Simulation summary

| compound | space group | method | distance to the next valence band of its spin [eV] |
|---|---|---|---|
| K$_3$BiNi$_2$O$_6$ | C2/m, no. 12 | r2SCAN+U | 0.01 |
| TlVSbCl6 | P312 | r2SCAN+U+rVV10 | 0.02 |
| CsCoPdF$_6$ | Imma, no. 74 | r2SCAN+U | 0.17 |
| NaMgUCl$_6$ | P-31c, no. 163 | r2SCAN+U | 0.00 |